reaction Pt(CH3)2(cod)* → Pt(CH3)(cod)* + CH3* on Pt(111), cod: 1,5-cyclooctadiene / rev-vdW-DF2 (remark: it probably has a faster way to split) / Pt-C bond length in the transition state (breaking bond): 2.31 Å / ν_imag of the transition state (magnitude, slab frozen): 287 cm-1 / total net Bader charge of the adsorbed species in the TS geometry: 0.36 e / ZPE correction to Ea,fwd: -0.08 eV